crystal	space group	system	method	remark	result
MnFeRh4Al2	P4/mmm	-	r²SCAN	-	D(E) averaged from about 0.4 eV below to about 0.4 eV above E_F 0.188 states/eV per atom; spin polarization around the Fermi energy 50.39 %; highest spin moment of any atom 3.847 μ_B
MnPd2Au3Ni6	Pmm2, orthorhombic	-	BEEF-vdW	-	D(E) averaged from about 0.4 eV below to about 0.4 eV above E_F 1.348 states/eV per atom; spin polarization around the Fermi energy -42.83 %; highest spin moment of any atom 3.430 μ_B
GeSi7	R-3m	under +0.8% of biaxial strain in the (0001) plane ({111} on the underlying cubic axes)	HSE12s	-	D(E) averaged from about 0.4 eV below to about 0.4 eV above E_F 0.400 states/eV per atom
Hf3Pd3Zn2	P63/mcm, hexagonal	substitutional indium impurity at the zinc site (In_{Zn}), 1/8 substitution	HSEsol	doubtful: the average over energy may be far from the value at the Fermi level itself, and can even change the other way	D(E) averaged from about 0.4 eV below to about 0.4 eV above E_F 0.488 states/eV per atom
ScZr4N4	I4/m	O substituting for N, 1 in 16	r²SCAN	-	D(E) averaged from about 0.4 eV below to about 0.4 eV above E_F 0.370 states/eV per atom
MnCo2Sn	Fm-3m	Ge substituting for Co, 25% Ge	vdW-DF2	doubtful: the cells may differ in a second way, such as a distortion that only some of them made, so their differences needn't come from the stated change	D(E) averaged from about 0.4 eV below to about 0.4 eV above E_F 0.848 states/eV per atom; spin polarization around the Fermi energy -40.10 %; total spin moment per cell 10.59 μ_B; highest spin moment of any atom 3.656 μ_B
ScTi2VO6	R3, rhombohedral	-	GGA-PBEsol	-	D(E) averaged from about 0.4 eV below to about 0.4 eV above E_F 0.466 states/eV per atom; spin polarization around the Fermi energy -9.73 %; highest spin moment of any atom 1.652 μ_B
Co2ZrSi2	I4/mmm, tetragonal	-	TPSS	-	D(E) averaged from about 0.4 eV below to about 0.4 eV above E_F 0.554 states/eV per atom
VMo2NbSe8	P-6m2, hexagonal	neutral interstitial hydrogen (H_{i}), 36-atom simulation cell	GGA-PBEsol	-	D(E) averaged from about 0.4 eV below to about 0.4 eV above E_F 0.347 states/eV per atom; spin polarization around the Fermi energy -1.76 %; total spin moment per cell 1.365 μ_B; highest spin moment of any atom 0.622 μ_B
Ti2Rh	I4/mmm, tetragonal	substitutional silicon impurity at the titanium site (Si_{Ti}), 1/18 substitution	r2SCAN+SOC	-	D(E) averaged from about 0.4 eV below to about 0.4 eV above E_F 0.586 states/eV per atom
Ba2Mg4AgAuSi2	Amm2, orthorhombic	-	HSE	-	D(E) averaged from about 0.4 eV below to about 0.4 eV above E_F 0.355 states/eV per atom
SrMg5	P6/mmm, hexagonal	substitutional calcium impurity at the strontium site (Ca_{Sr}), 1/12 substitution	HISS	-	D(E) averaged from about 0.4 eV below to about 0.4 eV above E_F 0.475 states/eV per atom